Computed values

At the r²SCAN level, chlorine substituting for oxygen in amorphous indium gallium zinc oxide (In:Ga:Zn = 3:2:1) (average over sites) (remark: a learned potential made the glass; not checked against measurements) shows a reaction energy of filling the O vacancy (negative if favourable) (from ½Cl2, charge +2 when empty and +1 when filled, Fermi level at the conduction band minimum) of -2.03 eV.
According to HISS, chlorine substituting for oxygen in amorphous indium gallium zinc oxide (In:Ga:Zn = 4:2:3) (fourfold-coordinated O site, originally 1.82 Å from Ga, 1.97 and 2.02 Å from two Zn, 2.26 Å from In) (remark: a learned potential made the glass; not checked against measurements; one site in one model; includes a lasting rearrangement of the glass) has a reaction energy of filling the O vacancy (negative if favourable) (from ½Cl2, charge 0 when empty and +1 when filled, Fermi level at the conduction band minimum) of -1.96 eV and a reaction energy of filling the O vacancy (negative if favourable) (from ½Cl2, charge +2 when empty and +1 when filled, Fermi level at the conduction band minimum) of -2.09 eV.